Calculated properties

HSE06 + spin-orbit coupling run on Hg₄SeS₃ (Pmn2₁, no. 31) finished: effective mass of holes m_h along the highest-mass direction = 1.3 mₑ, density-of-states mass m_d* for holes = 1.0 mₑ, hole effective density of states (Nv) at 300 K = 2.6e+19 cm^-3
HSE06 + spin-orbit coupling run on Ba₂AgSi₃ (Fddd, no. 70) finished: effective mass of holes m_h along the highest-mass direction = 1.3 mₑ, density-of-states mass m_d* for holes = 2.4 mₑ, hole effective density of states (Nv) at 300 K = 9.1e+19 cm^-3
HSE06 + spin-orbit coupling run on AgHg₂InTe₄ (I4̄2m, no. 121) finished: effective mass of holes m_h along the highest-mass direction = 0.47 mₑ, density-of-states mass m_d* for holes = 0.52 mₑ, hole effective density of states (Nv) at 300 K = 9.4e+18 cm^-3
HSE06 + spin-orbit coupling run on rhombohedral Bi2Te3 (R-3m) finished: effective mass of holes m_h along the highest-mass direction = 0.34 mₑ, density-of-states mass m_d* for holes = 0.62 mₑ, hole effective density of states (Nv) at 300 K = 1.2e+19 cm^-3; vs observed: hole mass 0.2 m_e (300 K)